Computed values

cubic CaBrF (F-43m) was studied in TM (remark: doubtful: the cell and its end members may not have kept one structure), where its mixing enthalpy with respect to Fm-3m CaF2 and Fm-3m CaBr2 equals 317.2 meV/atom.